bare Mo(110), reaction MoOCl4 → MoOCl3* + Cl* at a full inhibitor layer of pyridine (bound by pyridine → C5H4N* + ½ H2; 4.6 per nm²), 1.54 nm² cell, gas at 10 Pa by transition-state theory on r²SCAN+rVV10 (remark: not checked against measurements; a higher saddle may lie on the way; each molecule is taken to wait as the bound ion; from a constrained structure, not a true saddle; the top may be a constrained point on the way into the layer; with estimated vibrations) → log10(k<sub>rev</sub>/s⁻¹) at 400 °C 0.5
surface reaction MoO(ads) → Mo(ads) + O(ads) on hexagonal MoSi<sub>2</sub>(10-11) with Si termination by optB88-vdW//rev-vdW-DF2 (remark: the same calculation in rev-vdW-DF2 missed its lab check; the saddle has no imaginary mode on a rigid slab; the barrier may be far too high, as the path may not begin at the reactant's lowest pose) → reaction barrier measured from the adsorbed reactant 0.92 eV
(31-40) 180° domain wall in wurtzite GaN, kinked IDB*, kink spacing 3½ cells, migrating by kink motion, -4% biaxial strain perpendicular to the polar axis by HSE06 on r²SCAN+rVV10 geometries (remark: not checked against measurements) → domain-wall energy 430.2 mJ/m², energy barrier for domain-wall motion by one step, per unit area 215.7 mJ/m²
uncovered TiN(100) compared with amorphous SiO<sub>2</sub> having an OH density of 4.1 nm⁻², initial uptake of (benzene)(1,3-cyclohexadiene)ruthenium after the inhibitor aniline (100 Pa; a full layer wherever it stays), precursor pressure of 10 Pa by transition-state theory on optB88-vdW//r²SCAN+rVV10 (no better than guessing on published processes) (remark: r2SCAN+rVV10 missed its lab check on sticking probabilities; first steps on ideal surfaces, not a film's selectivity; one patch of a glass that a learned potential made; the limits are for a further step that takes 1 s or no time; the slab has a lower form; this approach missed its lab check on selectivity; uptake on SiO2 may be too low; uptake on TiN(100) may be too low) → lower limit of log10(uptake rate on TiN(100) / uptake rate on SiO<sub>2</sub>) at 150 °C -63.0, lower limit of log10(uptake rate on TiN(100) / uptake rate on SiO<sub>2</sub>) at 250 °C -51.3, lower limit of log10(uptake rate on TiN(100) / uptake rate on SiO<sub>2</sub>) at 350 °C -43.1, upper limit of log10 of the uptake rate on TiN(100) over that on SiO<sub>2</sub> at 150 °C -62.0, upper limit of log10 of the uptake rate on TiN(100) over that on SiO<sub>2</sub> at 250 °C -47.4, upper limit of log10 of the uptake rate on TiN(100) over that on SiO<sub>2</sub> at 350 °C -37.5
an isolated pair of neutral He and Re atoms, lowest electronic state found, spin-unrestricted by scalar-relativistic r²SCAN → number of spin-up minus spin-down electrons with the atoms 1.4 Å apart 3, number of spin-up minus spin-down electrons with the atoms 1.5 Å apart 5, number of spin-up minus spin-down electrons with the atoms 1.6 Å apart 5, number of spin-up minus spin-down electrons with the atoms 1.8 Å apart 5, number of spin-up minus spin-down electrons with the atoms 2 Å apart 5, number of spin-up minus spin-down electrons with the atoms 2.2 Å apart 5
BeF⁺ + F + 2e⁻ channel in electron ionization of gaseous BeF<sub>2</sub> by ωB97M-V//ωB97X-D3(BJ) (remark: not checked against measurements) → reaction threshold energy from thermochemistry at 0 K 16.12 eV
loss of one H atom from adsorbed CH<sub>2</sub> to the surface, forming CH* and H*, on Si-terminated Mo<sub>5</sub>Si<sub>3</sub>(110) by harmonic transition-state theory on r²SCAN+rVV10//rev-vdW-DF2 (remark: the same calculation in rev-vdW-DF2 missed its lab check on barriers) → log10 of the forward rate constant in s⁻¹ at 200 °C 7.6, log10 of the forward rate constant in s⁻¹ at 300 °C 8.6, log10 of the forward rate constant in s⁻¹ at 400 °C 9.2, log10 of the site-normalized backward rate constant in s⁻¹ at unit coverages, 300 °C 6.0
the reaction Rh(acac)(CO)2* + O* → Rh(CH3C(O)CHC(CH2)O)(CO)2* + OH* on Rh(211), acac: acetylacetonate by r²SCAN+rVV10//rev-vdW-DF2 (remark: this method puts whole depositions too far uphill; the slab's lower magnetic state isn't used) → reaction energy for separately adsorbed reactants and products -0.54 eV
amorphous Ga-Zn oxide (Ga:Zn = 1:2), Ga atom (bonded to 4 O; 3.05 Å from the defect) at an O vacancy holding one H (charge -1; as H on metal; the missing O was bonded to 1 Ga and 3 Zn; nearest metals Zn at 1.5 Å, Zn at 1.6 Å, Zn at 1.8 Å, Zn at 2.0 Å and Zn at 3.3 Å) by r2SCAN (remark: such values missed their lab check; a learned potential made the glass; metals trap two of the electrons, and in HSE06 such forms are almost never as stable as charge +1) → C_Q (e²qQ/h) of ⁷¹Ga 17.5 MHz, quadrupole asymmetry parameter η 0.68
O-O dimer formed by self-trapped holes (peroxide, defect charge +2) in a-InGaZnO<sub>4</sub> at a reduced mass density of 5.53 g/cm³, on atoms within a few Å of an O site at the VBM, initial bond lengths O–Zn 1.92, 1.93, 2.03 Å and O–In 2.13 Å by DD-PBE0 (remark: a learned potential made the glass; not checked against measurements, and a related check on crystals missed; one site in one model) → trap depth E<sub>c</sub> − E<sub>t</sub> (0/2+) 2.37 eV, trap level E<sub>t</sub> − E<sub>v</sub> (0/2+) 1.28 eV
amorphous SiO<sub>2</sub> with 4.1 OH/nm², reaction Mo(CO)6 → Mo(CO)5* + CO at a full inhibitor layer of 1,2,4-triazole (bound by triazole + OH* → C2H2N3* + H2O; 3.4 per nm²), cell footprint 1.45 nm² by ωB97M-V//r²SCAN+rVV10 (remark: not checked against measurements; one patch of a glass that a learned potential made; the slab has a lower form) → energy of the transition state with respect to the separated reactants 0.99 eV, transition-state energy relative to the adsorbed state 1.64 eV, inhibitor-induced shift in transition-state energy (inhibited minus uninhibited surface, each at its best site) 0.78 eV, energy of the adsorbed products relative to the separated reactants 0.78 eV, E(separated products) − E(separated reactants) 0.95 eV
reaction of [MoO<sub>2</sub>(OH)<sub>2</sub>(H<sub>2</sub>O)] with C<sub>2</sub>H<sub>6</sub>O<sub>2</sub> in water to give [MoO<sub>2</sub>(C<sub>2</sub>H<sub>5</sub>O<sub>2</sub>)(OH)(H<sub>2</sub>O)] and H<sub>2</sub>O, ligand, in any protonation state: ethylene glycol by r²SCAN-D4/SMD//B3LYP-D4 with no outer waters (remark: not checked against measurements, and ωB97M-V/SMD's mean absolute error on binding constants is 8.1 log units) → base-10 logarithm of the equilibrium constant at 25 °C 2.3
reaction Pt(CH3)(Cp)* → Pt(Cp)* + CH3* on Si-terminated PtSi(011) (axes b < a < c) by harmonic transition-state theory on r²SCAN+rVV10//rev-vdW-DF2 (remark: the same calculation in rev-vdW-DF2 missed its lab check on barriers; the saddle is mainly another motion than the bond's breaking) → log10 of the site-normalized backward rate constant in s⁻¹ at unit coverages, 300 °C -2.9
gaseous RuI2(CO)3, name: tricarbonyldiiodoruthenium by B2GP-PLYP-D3(BJ)//ωB97X-D3(BJ) (remark: not checked against measurements; includes a large, rough spin-orbit shift) → vertical ionization energy 8.23 eV
cubic cobalt aluminide (Pm-3m), free-standing 1.2 nm thick (110) film, 6 atomic planes, ordered array of 8.9 N adatoms per nm² on the upper surface, at 300 K, current flow in the [1-10] direction by RPBE on rescaled PBEsol geometries (remark: not checked against measurements) → conductance per unit width in the ballistic limit (Fermi energy shifted by -0.2 eV) 6.27 G₀/nm, conductance per unit width in the ballistic limit (Fermi energy shifted by -0.1 eV) 5.69 G₀/nm, conductance per unit width in the ballistic limit (Fermi energy shifted by +0.1 eV) 5.82 G₀/nm, conductance per unit width in the ballistic limit (Fermi energy shifted by +0.2 eV) 7.42 G₀/nm
polar orthorhombic (Pca21) ZrO2 with Al on 6.25% of the cation sites and compensating vacancies on 1.56% of the O sites, (111) film at +1% biaxial strain, one quasi-random Zr30Al2O63 cell, lowest unconstrained path found for polarization reversal in 32 formula units by PBEsol (remark: not checked against measurements) → ΔE<sub>sw</sub> (switching barrier) 26.0 meV per formula unit
Mn substituting for Cu at the (211) twin boundary in θ-CuAl2, 1.36 solute atoms per nm² by r²SCAN + Landauer transport (remark: this method missed its lab check on pure metals' clean boundaries; may include another fault beside the boundary; what a magnetic solute adds depends strongly on the functional; the functionals differ on the solute's moment; may not be converged) → spin-up resistance-area product 1.94 fΩ m², spin-down RA product 2.04 fΩ m²
α-AlF<sub>3</sub> (01-12) surface with one additional AlF<sub>3</sub> unit on it, reaction Al(NMe3)* + NMe3(g) → Al(NMe3)2* at the added Al atom (originally bonded to 5 F), simulation cell with a 1.92 nm² cross-section parallel to the surface by HSE06-D3(BJ)//r²SCAN+rVV10 (remark: not checked against measurements; a state may be metastable) → energy of reaction for ligand uptake -0.89 eV
Y,Ta-codoped polar orthorhombic ZrO<sub>2</sub> (Pca2₁) with 6.25% Y and 6.25% Ta on the cation sites, zero stress, one Zr<sub>28</sub>Y<sub>2</sub>Ta<sub>2</sub>O<sub>64</sub> SQS supercell, best unconstrained minimum-energy path found for switching 32 f.u. by r²SCAN+rVV10 → V/N<sub>cation</sub> at the transition state 34.10 Å^3, calculated electronic band gap (at the transition state) 4.31 eV
amorphous HfO<sub>2</sub> with 6.7 OH/nm², reaction C3H9Si* + H2O → C3H10OSi + H* at a full inhibitor layer of hexamethyldisilazane (bound by SiMe3(NHSiMe3) + H* → SiC3H9* + SiC3H11N; 2.5 per nm²), 1.19 nm² periodic slab, gas held at 10 Pa by transition-state theory on HSE06-D3(BJ)//r²SCAN+rVV10 (remark: r2SCAN+rVV10 missed its lab check on layers' densities and losses; one patch of a glass that a learned potential made; with estimated vibrations) → log10 of the net turnover frequency in s⁻¹ at 150 °C, neglecting competing reactions -14.3, log10 of the net turnover frequency in s⁻¹ at 250 °C, neglecting competing reactions -11.5, log10 of the net turnover frequency in s⁻¹ at 350 °C, neglecting competing reactions -9.6, log10 of the net turnover frequency in s⁻¹ at 450 °C, neglecting competing reactions -8.2
amorphous In-Ga-O with In:Ga = 3:1, O atom (bonded to 2 In and 1 Ga; 3.18 Å from the defect) at an O vacancy (charge 0; the missing O was bonded to 3 In and 1 Ga; nearest metals Ga at 1.5 Å, In at 1.8 Å, In at 2.4 Å, In at 3.3 Å and Ga at 3.3 Å) by LAK on r²SCAN geometries (remark: such values missed their lab check; a learned potential made the glass) → oxygen-17 quadrupolar coupling C_Q 2.65 MHz
gas-phase dissociative electron attachment e⁻ + GeMe3(SiMe3) → GeMe3⁻ + SiMe3 by ωB97M-V//ωB97X-D3(BJ) (remark: not checked against measurements) → reaction threshold energy from thermochemistry at 0 K 2.06 eV
monoclinic boron carbide (Cm), As<sub>i</sub> center by HSE06 (remark: a lower state may be missing; a further charge may be stable; this method missed its lab check) → lowest stable defect charge state -3 e
diamond cubic Si (Fd-3m), Cu on Si's site, charge 0, spin 1/2, about Cs symmetry, nucleus: Si with 4 Si at 2.34 to 2.36 Å, 2.34 Å from the atom with the most spin, mean of 2 alike by DD-PBE0 on HSE06 geometries (remark: not the lowest state that a search found; not HSE06's ground state; may be spin-contaminated; sensitive to the k-mesh) → net spin within the atom's Voronoi cell 0.034 electrons
amorphous HfO<sub>2</sub> sandwiched between TiN(001) electrodes with 5.2 additional O atoms/nm², Hf atom (bonded to 6 O at 2.03 to 2.38 Å and 1 Cl at 2.64 Å; bonded to the added Cl; 3.5 Å into the amorphous HfO2 from the electrode's outer plane) at interstitial Cl (2.3 Å into the amorphous HfO2 from the electrode's outer plane) in a stack by LAK ΔSCF on r²SCAN geometries (remark: atoms' shifts narrowly missed their lab check; one small model of the interface; the stack has a lower, rebuilt form; includes a wider rearrangement of the stack; the shift's zero is unsure by a few tenths of an eV; the frozen core made Hf's shifts 21% too large in test molecules) → Hf 4f CLS vs. the mean BE 3–5.5 Å from the metal in defect-free a-HfO<sub>2</sub> 0.27 eV
H<sub>3</sub>O⁺-mediated Si–N bond hydrolysis in Si(NH<sub>2</sub>)<sub>3</sub>–N(CH<sub>3</sub>)<sub>2</sub> (SiCN cluster model) in aqueous solution, 1 M etchant, 3 more waters treated explicitly, associative channel, distinct from the lowest-lying path found by PBE0-D3(BJ)/SMD//B3LYP-D4 (remark: this method missed its lab check; ωB97M-V's Si-N barriers are far below those from measured etch rates) → ΔG‡ at 25 °C (maximum rise in G from the reactants or any prior minimum) 36.2 kJ mol⁻¹
tetragonal (P42/nmc) Hf<sub>0.5</sub>Zr<sub>0.5</sub>O<sub>2</sub> co-doped with Y on 6.25% and Ge on 3.12% of the cation sites, with compensating vacancies on 1.56% of the O sites, zero pressure, one Zr<sub>15</sub>Hf<sub>14</sub>Y<sub>2</sub>GeO<sub>63</sub> SQS by HSE06 on r²SCAN+rVV10 geometries (remark: not checked against measurements) → calculated electronic band gap (counting any defect levels) 5.79 eV
wet-etch step in which aqueous OH⁻ breaks the Ge-Si bond of the SiGe cluster model Ge(OH)<sub>3</sub>-SiH<sub>3</sub>, microsolvated by 3 extra waters, 1 mol/L etchant, associative route by PBE0-D3(BJ)/SMD//B3LYP-D4 (remark: this method missed its lab check; ωB97M-V's barriers for Ge and SiGe are far above those from measured etch rates) → ΔG‡ at 25 °C (maximum rise in G from the reactants or any prior minimum) 78.0 kJ mol⁻¹, log10 of the pseudo-first-order Eyring rate constant per bond in s⁻¹ at 25 °C and 1 mol/L etchant -0.9
clean RuAl(110) surface, surface Ru atom (bonded to 6 Al and 4 Ru, and to 2 C of the adsorbate; 0.1 Å above the adsorbate-free surface's top heavy atom) beside intact adsorbed acetylacetone (enol), areal coverage of 1.00 per square nanometer by r²SCAN ΔSCF on r²SCAN+rVV10 geometries (remark: its lab check passed, but had no case like this) → Ru 3d5/2 relative binding energy (substrate line set to zero) 0.22 eV, Ru 3d5/2 core-level shift excluding final-state screening, relative to the same line of the substrate 0.19 eV, final-state term of ΔE<sub>B</sub>(Ru 3d5/2) relative to the substrate peak 0.03 eV
initially bare NiAl(110), after adsorbing 4.3 O per nm², removal of one surface atom as AlO(g), 0.92 nm² cell by rev-vdW-DF2//r²SCAN+rVV10 (remark: not checked against measurements; an upper bound) → energy of removal at the most favourable site found, using surface ligands where any are needed 6.77 eV
the gas-phase dissociative electron attachment e⁻ + SiF3(hfac) → SiF3⁻ + hfac, hfac: hexafluoroacetylacetonato by r²SCAN-D4//ωB97X-D3(BJ) (remark: not checked against measurements) → reaction threshold energy from thermochemistry at 0 K 2.26 eV
substitutional hydrogen on an oxygen site, H_O, in amorphous indium gallium zinc oxide (In:Ga:Zn = 2:1:3), averaged across sites by HISS (remark: a learned potential made the glass; not checked against measurements; in r2SCAN it would probably ionise first at some sites) → minimum one-step diffusion barrier for H hopping between metal neighbors in the +1 charge state 1.89 eV, lowest single-hop barrier from metal-bound H to hydroxyl, charge state +1 1.52 eV